First-principles data

With r2SCAN meta-GGA, we obtain for NiIr<sub>3</sub>Sb<sub>12</sub> (R-3, #148) a net magnetic moment of 0.00 μB/atom. With r2SCAN meta-GGA, we obtain for KLaRuH6 (F-43m) a net magnetic moment of 0.00 μB/atom.